Calculated properties

Task: estimate the PET-OMAD-S (machine-learned potential) result for Ga3SbN2 [Cmc21].
Answer: energy of mixing from GaN and GaSb in the P63mc structure 274.6 meV/atom